At the HSE06 level, rhombohedral Zn₆S₃Se₂Te (#160) ([0001]–[1-100] shear strain: +4.5%) shows a mean distance to the nearest neighbour of 2.399 Å, a shortest distance from Zn to its first shell of neighbours of 2.333 Å and a longest distance from Zn to its first shell of neighbours of 2.657 Å.
At the r2SCAN level, tetragonal ordered LaAs₂O₄Br₀.₅Cl₀.₅ (#139) (cell parameters taken from La₂Sb₄O₈BrCl) shows a mean distance to the nearest neighbour of 2.324 Å and a mean distance from the As site to its 4 nearest neighbours of 2.105 Å.
At the r2SCAN level, triclinic ordered Mg₁.₅Zn₀.₅TiSiO₆ (#1) (cell parameters taken from Mg₃ZnGe₂Si₂O₁₂) shows a mean distance to the nearest neighbour of 1.767 Å and a mean distance from the Ti site to its 4 nearest neighbours of 1.814 Å.
At the r²SCAN+rVV10 level, monoclinic NbSn₃S₂Se₆ (#10) (ε = -1.5% along [001], all other strain components zero) shows a mean distance to the nearest neighbour of 2.602 Å, a shortest distance from S to its first shell of neighbours of 2.572 Å and a longest distance from S to its first shell of neighbours of 2.598 Å.
At the r2SCAN level, orthorhombic HfAlGe (#63) (+1.5% biaxial (001) strain at constant perpendicular cell length) shows a mean distance to the nearest neighbour of 2.742 Å, a shortest distance from Hf to its first shell of neighbours of 2.748 Å and a longest distance from Hf to its first shell of neighbours of 3.345 Å.
At the PBEsol level, tetragonal Sr₂ErPt₄Si₃ (#115) (cell parameters taken from Sr₂ErPt₄Ga₃) shows a mean distance to the nearest neighbour of 2.700 Å and a mean distance from the Si site to its first shell of neighbours of 2.687 Å.
According to PBEsol, CdTa2O6 (P42/mnm) (on the lattice of ZnTa2O6) has a mean distance to the nearest neighbour of 1.965 Å and a mean distance from the Cd site to its 6 nearest neighbours of 2.195 Å.
According to r2SCAN, orthorhombic TiAl₂ (#65) (+2.25% biaxial (100) strain at constant perpendicular cell length) has a mean distance to the nearest neighbour of 2.752 Å, a shortest distance from Al to its first shell of neighbours of 2.729 Å and a longest distance from Al to its first shell of neighbours of 2.954 Å.
According to r2SCAN, rhombohedral Pb₅Si₈C (#160) (cell parameters taken from Sn₅Si₈C) has a mean distance to the nearest neighbour of 2.384 Å and a mean distance from the Pb site to its first shell of neighbours of 2.625 Å.
According to HSE06, tetragonal ordered Ga₀.₄Sc₀.₆N (#139) (cell parameters taken from Ga₂Al₃N₅) has a mean distance to the nearest neighbour of 2.036 Å and a mean distance from the Sc site to its 6 nearest neighbours of 2.060 Å.
At the r2SCAN level, rhombohedral BaIrF₆ (#166) (ε = +3% along [11-20], all other strain components zero) shows a mean distance to the nearest neighbour of 2.059 Å, a shortest distance from Ir to its first shell of neighbours of 1.956 Å and a longest distance from Ir to its first shell of neighbours of 1.959 Å.
According to PBEsol, hexagonal RbTiBr₃ (#194) (-2.4% biaxial (11-20) strain at constant perpendicular cell length) has a mean distance to the nearest neighbour of 2.793 Å, a shortest distance from Rb to its first shell of neighbours of 3.501 Å and a longest distance from Rb to its first shell of neighbours of 3.782 Å.
At the r2SCAN level, Rh5Pt (P-62m) shows a mean distance to the nearest neighbour of 2.700 Å, a lattice constant a of 4.690 Å, a lattice constant c of 4.421 Å and a mean distance from the Rh site to its 12 nearest neighbours of 2.707 Å.
According to r2SCAN, ZrRu5Si4 (P4/mmm) (+1.12% shear strain between [001] and [100]) has a mean distance to the nearest neighbour of 2.515 Å, a shortest distance from Zr to its first shell of neighbours of 2.857 Å and a longest distance from Zr to its first shell of neighbours of 3.262 Å.
At the r2SCAN level, In2Cu2Sn3 (I4/mmm) (on the lattice of In2Au2Sn3) shows a mean distance to the nearest neighbour of 3.024 Å and a mean distance from the Cu site to its 12 nearest neighbours of 3.044 Å.
According to PBEsol, orthorhombic CoNi₅ (#65) (cell parameters taken from CoPd₅) has a mean distance to the nearest neighbour of 2.649 Å and a mean distance from the Ni site to its 12 nearest neighbours of 2.712 Å.
According to r2SCAN, rhombohedral B₃Al₅As₃Bi₅ (#160) (cell parameters taken from B₃Al₅As₃Sb₅) has a mean distance to the nearest neighbour of 2.376 Å and a mean distance from the Bi site to its 4 nearest neighbours of 2.524 Å.
According to r²SCAN+rVV10, TiSn2SSe5 (P3m1) (on the lattice of HfSn2SSe5) has a mean distance to the nearest neighbour of 2.648 Å and a mean distance from the Ti site to its 6 nearest neighbours of 2.562 Å.
According to HSE06+D3, ε-TeI₄ (+2.4% biaxial (001) strain at constant perpendicular cell length) has a mean distance to the nearest neighbour of 2.851 Å, a shortest distance from Te to its first shell of neighbours of 2.751 Å and a longest distance from Te to its first shell of neighbours of 2.758 Å.
According to r2SCAN, trigonal CoAg₄Cu₃ (#156) (+1.5% biaxial (10-10) strain at constant perpendicular cell length) has a mean distance to the nearest neighbour of 2.696 Å, a shortest distance from Co to its first shell of neighbours of 2.760 Å and a longest distance from Co to its first shell of neighbours of 2.791 Å.
At the r2SCAN level, rhombohedral ordered Mg₀.₂Hg₀.₈Se₀.₂Te₀.₈ (#160) (cell parameters taken from MgCd₄SeTe₄) shows a mean distance to the nearest neighbour of 2.775 Å and a mean distance from the Hg site to its 4 nearest neighbours of 2.802 Å.
At the r²SCAN+D3(BJ) level, monoclinic InGa₅Te₃Se₃ (#8) (+1% biaxial (001) strain at constant perpendicular cell length) shows a mean distance to the nearest neighbour of 2.516 Å, a shortest distance from Te to its first shell of neighbours of 2.637 Å and a longest distance from Te to its first shell of neighbours of 2.826 Å.
At the HSE06 level, In3Al2P3As2 (R3m) (-3.6% biaxial strain in the (0001) plane, other dimensions held) shows a mean distance to the nearest neighbour of 2.431 Å, a shortest distance from As to its first shell of neighbours of 2.426 Å and a longest distance from As to its first shell of neighbours of 2.576 Å.
According to r2SCAN, tetragonal Zr₈W (#139) (+1% biaxial (001) strain at constant perpendicular cell length) has a mean distance to the nearest neighbour of 2.982 Å, a shortest distance from Zr to its first shell of neighbours of 2.894 Å and a longest distance from Zr to its first shell of neighbours of 3.821 Å.
According to PBEsol, cubic ErPdAs (#216) (cell parameters taken from ErPdSb) has a mean distance to the nearest neighbour of 2.820 Å and a mean distance from the As site to its 4 nearest neighbours of 2.820 Å.
At the PBEsol level, tetragonal WFe₂Ni (#123) (+1.6% biaxial (001) strain at constant perpendicular cell length) shows a mean distance to the nearest neighbour of 2.540 Å, a shortest distance from Fe to its first shell of neighbours of 2.540 Å and a longest distance from Fe to its first shell of neighbours of 2.593 Å.
According to r2SCAN, rhombohedral ordered Mg₀.₂Zn₀.₈Se₀.₄Te₀.₆ (#160) (ε = +2% along [11-20], all other strain components zero) has a mean distance to the nearest neighbour of 2.567 Å, a shortest distance from Se to its first shell of neighbours of 2.463 Å and a longest distance from Se to its first shell of neighbours of 2.579 Å.
According to PBEsol, tetragonal CoPt₂ (#139) (cell parameters taken from CoCu₂) has a mean distance to the nearest neighbour of 2.450 Å and a mean distance from the Pt site to its 12 nearest neighbours of 2.528 Å.
According to PBEsol, rhombohedral AlZn₂SbO₆ (#146) (cell parameters taken from ScZn₂SbO₆) has a mean distance to the nearest neighbour of 2.008 Å and a mean distance from the Al site to its 6 nearest neighbours of 2.004 Å.
According to r²SCAN+D3(BJ), rhombohedral PtN₂O₂ (#166) (ε = +2.4% along [1-100], all other strain components zero) has a mean distance to the nearest neighbour of 1.669 Å, a shortest distance from Pt to its first shell of neighbours of 2.043 Å and a longest distance from Pt to its first shell of neighbours of 2.056 Å.
According to r2SCAN, trigonal Ta₂W₇ (#164) (cell parameters taken from V₂W₇) has a mean distance to the nearest neighbour of 2.691 Å and a mean distance from the Ta site to its 8 nearest neighbours of 2.718 Å.
At the r²SCAN+rVV10 level, rhombohedral Sn₂AlTaO₆ (#148) (cell parameters taken from Ge₂AlTaO₆) shows a mean distance to the nearest neighbour of 1.938 Å and a mean distance from the Sn site to its 3 nearest neighbours of 2.115 Å.